Computed values

The point defect Al_{Si} in Ag2CuSiS4 (I-4) (1 out of 4) was studied in PET-OMat-S (machine-learned potential), where its substitution energy equals -0.24 eV.

Sr6SeTe5 (C2/m) was studied in HISS, where its calculated maximum bandgap in the neighbourhood of the Fermi energy equals 2.832 eV and its calculated gap between the highest occupied and lowest unoccupied levels equals 2.832 eV.

Within LDA, the HfGaAl (100) surface (P4/nmm) (t_film = 5.8 Å) is found to have an electron work function of 4.34 eV.

Vanadium substituting for titanium in Cs2TiP2 (Ibam) (1 out of 6) was studied in LDA, where its calculated gap between the highest occupied and lowest unoccupied levels equals 0.000 eV.

Within PET-OMat-S (machine-learned potential), the (11-20) surface of SrNi2Ge (R-3m) (6.1 Å film) is found to have a surface energy per unit area of 1.05 J m⁻².

Within r2SCAN+D3(BJ)-ATM, the point defect S_{Cl} in Rb4AuI2Cl (P2/m) (1 out of 4) is found to have a substitution energy of 3.30 eV.

Within HSE, Nb4Ir4Ga2BiSb (I-4) is found to have a hole conductivity effective mass (directional harmonic mean) of 0.458 m₀ and an alloy formation enthalpy from the I-42d parent compounds Nb2Ir2GaBi and Nb2Ir2GaSb of 1.497 meV per atom.

Within GGA-PBEsol, the (100) surface of GeSiC (I-4m2) (5.0 Å film) is found to have a surface energy per unit area of 1.51 J m⁻².

Within r²SCAN, VMoO5 (P4/n) (remark: doubtful: the average over energy may be far from the value at the Fermi level itself, and can even change the other way) is found to have a DOS near E_F (about ±0.4 eV) of 0.088 states/eV per atom.

Within GGA-PBEsol, the point defect Nb_{Zr} (site 1 of 2) in Zr4ZnGaC2 (P-6m2) (1 out of 16) is found to have a DOS near E_F (about ±0.4 eV) of 0.558 states/eV per atom.

Within GGA-PBEsol, Ag4Ga4Se7S (P1) is found to have a mean atomic volume of 23.9 Å3/atom.

Within r²SCAN, the TiCoGeSi (100) surface (Pmn21) (t_film = 5.7 Å) is found to have an avg. NN distance r_NN of 2.377 angstrom, a geometric slab thickness excluding atomic radii of 4.311 angstrom and a smallest interatomic separation of 2.218 angstrom.

Within GGA-PBEsol, the point defect Cr_{Mn} (next to 6 Co and 2 Mn) in Mn4Co3 (R-3) (1 out of 16) (remark: doubtful) is found to have a DOS near E_F (about ±0.4 eV) of 0.875 states/eV per atom, a spin polarization near the Fermi level of 57.25 %, a net spin magnetisation per cell of 50.05 μB and a maximum site-projected spin moment of 2.738 μB.

Within HSE12s, TaW2Mo (P4/mmm) is found to have a DOS near E_F (about ±0.4 eV) of 0.352 states/eV per atom.

the CoPt3 (10-10) surface (R-3m) (t_film = 7.8 Å) was studied in GGA-PBEsol, where its net magnetization equals 0.67 Bohr magnetons per atom.

the Ir3Rh3Pt (10-11) surface (R-3) (t_film = 11.2 Å) was studied in HSE, where its DOS near E_F (about ±0.2 eV) equals 0.906 states/eV per atom.